DFT results

pyrite-type OsS2 in Pa-3 / HSE06 hybrid DFT / calculated band gap 0.77 eV [observed: optical gap = 2.0 eV (pyrite, polycrystal)]
Rb3BiBr6 in R-3c, No. 167 / GGA-PBE / calculated band gap 3.60 eV
Rb2PtC2 in P-3m1 / HSE06 hybrid DFT / calculated band gap 1.79 eV
Sr2Ca5N10 in C2/m, no spin / r2SCAN meta-GGA / calculated band gap 0.00 eV
CsHgAs in P63/mmc, No. 194 / HSE06 hybrid DFT / calculated band gap 0.00 eV
RbHgClF2 in C2/m, No. 12 / HSE06 hybrid DFT / calculated band gap 4.02 eV
TlMgVO4 in P31c, No. 159 / HSE06 hybrid DFT / calculated band gap 4.84 eV
NaTl2RhF6 in Fm-3m / DD-r2SCANH with spin-orbit coupling / calculated band gap 5.77 eV